PBEsol gives V8Ru [I4/mmm] a lowest zone-center optical phonon frequency (negative if imaginary) of 150.9 cm^-1.

PBEsol gives a neutral zinc-on-cadmium antisite (Zn_Cd) in MgCdZnO₃ [C2/m] (36-atom supercell, referenced to the pure elements) a ΔE_f of -0.6 eV.

HSE06 predicts that CaMg3O8 [R-3] has a V/N of 10 A^3/atom.

MACE-MPA-0 (machine-learned potential) predicts that Ru₂PtNiAl₄ [P4mm] has a lowest zone-center optical phonon frequency (negative if imaginary) of 73.11 cm^-1.

r2SCAN predicts that PdAu₃Sn₆ [P2₁/c] has a V/N of 23 A^3/atom.

vdW-DF2 gives AuCuIn₄ [P4/mmm] an electronic density of states near the Fermi level (within about 0.4 eV) of 0.331 states/eV per atom.

PBEsol gives a neutral Au-on-Pd antisite (4-fold site) in La2Pd3AuAs4 [P-4m2] (30-atom cell) an electronic density of states near the Fermi level (within about 0.4 eV) of 0.360 states/eV per atom.

SevenNet-l3i5 (machine-learned potential) predicts that IrNiSi₄ [R3̄m] has a lowest zone-center optical phonon frequency (negative if imaginary) of 60.58 cm^-1.

HSE06 predicts that FrAgSnF₆ [P312] has a computed energy band gap of 4.7 eV.

HSE06 predicts that a Rb₂TeO₂F₄(101) slab [I4/m] (thickness t = 10.2 Å) has a valence band maximum below the vacuum level of 7.6 eV.

HSE06 predicts that a neutral yttrium-on-nickel antisite (Y_Ni) in YNi₂GeP [I4mm] (25-atom supercell, referenced to the pure elements) (remark: doubtful: it includes the strain energy of another functional's geometry) has a ΔE_f of 2.5 eV.

LDA predicts that a neutral vanadium vacancy defect (Va_V) (site 1 of 2) in V₂CGe [R3m] (supercell size: 28 atoms) has an electronic density of states near the Fermi level (within about 0.4 eV) of 0.599 states/eV per atom.

N12 predicts that LiTlHgTe₂ [C2/m] has a CBM effective mass of 0.19 m_0.

PET-OMAD-S (machine-learned potential) predicts that Ca2Pt2In [C2/c] has a G_H of 29.64 GPa, a Young's modulus (Voigt–Reuss–Hill average) of 78.52 GPa, a ν (Hill average) of 0.324, a longitudinal sound velocity v_l (polycrystalline) of 3.603 km s⁻¹, a polycrystalline shear wave velocity of 1.837 km s⁻¹ and an elastic Debye temperature θ_D of 218.3 K.

optB86b-vdW predicts that a mercury-on-aluminum substitution (Hg_Al) (site 2 of 2) in Sc₂GaAl₂N₅ [R3m] (1 out of 8) has a computed largest energy gap near the Fermi level of 0.862 eV and a computed E_gap (HOMO-LUMO) of 0.000 eV.

rev-vdW-DF2 predicts that a neutral oxygen vacancy defect (Vac_O) in BaP₂O₄H₄ [P2/c] (44-atom supercell, referenced to the pure elements) (remark: doubtful: it relaxed to a cell whose proportions differ from the given one's by over 8%) has a ΔE_f of 4.3 eV.

HSE06 predicts that a neutral aluminum vacancy defect (Vac_Al) in ScAl₂ [Cmmm] (aluminum-rich, 72 atoms/cell) (remark: doubtful: it includes the strain energy of another functional's geometry) has a ΔE_f of 1.5 eV.

r2SCAN gives a CuIn₆Sb₂(101̄0) slab [P6̄2m] (thickness t = 20.4 Å) (remark: doubtful) an electronic density of states near the Fermi level (within about 0.2 eV) of 0.407 states/eV per atom.

MS-B86bl gives PdAuIn [R3̄m] an electronic density of states near the Fermi level (within about 0.2 eV) of 0.419 states/eV per atom.

PBEsol gives a neutral tin vacancy defect (Vac_Sn) (site 1 of 3) in ordered Sn₀.₁₈₇₅Si₀.₈₁₂₅ [Cm] (supercell size: 48 atoms) a computed E_gap (HOMO-LUMO) of 0.000 eV.

SevenNet-0 (machine-learned potential) gives Mg6SnO8 [Fm-3m] a B_0 of 128 GPa.

HSE06 gives a copper-on-zinc substitution (Cu_Zn) in Y₃ZnN [Pnma] (1 out of 8) (remark: doubtful) a substitution energy of 0.6 eV.

HSE06 predicts that ScPt₂Zn [I4̄m2] has an electronic density of states near the Fermi level (within about 0.4 eV) of 0.266 states/eV per atom.

HISS gives Zr₂VPdN [P4/mmm] (remark: doubtful: the cells may be in different spin or electronic states, so their differences needn't come from the stated change) an electronic density of states near the Fermi level (within about 0.4 eV) of 0.523 states/eV per atom.